Calculated properties

With r2SCAN+rVV10, we obtain for Y6CoSb2 (P-62m) a formation energy of -0.68 eV per atom.